First-principles data

AgCuSe (copper silver selenide) [P2₁2₁2₁, orthorhombic] by r2SCAN+rVV10 -> net spin moment 0.00 μ_B/atom
LiSr2PdH5 [P4/mmm] by HSE -> net spin moment 0.00 μ_B/atom
BaLaCuSe₃ [Cmcm, orthorhombic] by r²SCAN -> net spin moment 0.00 μ_B/atom
HPO₃ [P2₁, monoclinic] by r2SCAN+D4 -> net spin moment 0.00 μ_B/atom
Rb₂CuMnCl₆ [I4/mmm, tetragonal] by r2SCAN+U+rVV10 -> net spin moment 0.40 μ_B/atom
MnBO₃ [Pnma, orthorhombic] by GGA-PBE -> net spin moment 0.80 μ_B/atom
CrV2O5 [Cc] by r²SCAN -> net spin moment 0.75 μ_B/atom
antifluorite magnesium plumbide by r²SCAN -> net spin moment 0.00 μ_B/atom
trirutile LiNiFeF₆ [P4₂nm, tetragonal] by r²SCAN -> net spin moment 0.33 μ_B/atom
SrBiO2Br [P21/m] by GGA-PBE -> net spin moment 0.00 μ_B/atom
VNi₂ [Cmcm, orthorhombic] by r²SCAN -> net spin moment 0.00 μ_B/atom
CuAlCl₄ (cuprous aluminum tetrachloride) [Pc, monoclinic] by r2SCAN+rVV10 -> net spin moment 0.00 μ_B/atom
LiCaCl₃ [Cmc2₁, orthorhombic] by GGA-PBE -> net spin moment 0.00 μ_B/atom
ZrNi₂Al₅ [I4/mmm, tetragonal] by r²SCAN -> net spin moment 0.00 μ_B/atom
LiLu₅Ti₂O₁₂ [P1̄, triclinic] by r2SCANh -> net spin moment 0.00 μ_B/atom
La₂AgTl [P4/mmm, tetragonal] by r²SCAN -> net spin moment 0.17 μ_B/atom
CuSO₄ (copper sulfate) [P4/n, tetragonal] by r²SCAN -> net spin moment 0.00 μ_B/atom
RbCuMnF₆ [I4̄m2, tetragonal] by r2SCAN+U -> net spin moment 0.33 μ_B/atom
PbI₂ (lead iodide) [C2/m, monoclinic] by GGA-PBE -> net spin moment 0.00 μ_B/atom
Be₂OF₂ [Cmc2₁, orthorhombic] by r²SCAN -> net spin moment 0.00 μ_B/atom
PdTa2S5 [C2/m] by r2SCAN+rVV10 -> net spin moment 0.00 μ_B/atom
TiRh₂Al₂ [P4/mmm, tetragonal] by r²SCAN -> net spin moment 0.00 μ_B/atom
NaMnSi₂O₆ [C2/c, monoclinic] by r2SCAN+U -> net spin moment 0.40 μ_B/atom
HfFe₅ [F4̄3m, cubic] by GGA-PBE -> net spin moment 1.76 μ_B/atom